Calculated properties

crystal & symmetry & case & expt. & theory & remark & result \\
\hline
Zr6Mn7 & R-3m & - & - & MACE-MPA-0 (machine-learned potential) & - & bulk modulus B0 96 GPa \\
MoNb3V8 & No. 156 & Ta-on-Nb substitution (next to 4 Nb and 12 V), 1 in 9 & - & DFT-PBEsol & - & DOS within ~0.4 eV of EF 0.875 states/eV per atom \\
breyite (CaO3Si) & - & - & formation enthalpy = -1630 kJ/mol (wollastonite, 298 K) & LAK & doubtful: it includes the strain energy of another functional's geometry & formation energy -3.30 eV atom⁻¹ \\
AsGeLa2Ni2 & No. 187 & Ce-on-La substitution, 1 in 8 & - & r²SCAN+SOC & - & DOS within ~0.4 eV of EF 0.861 states/eV per atom \\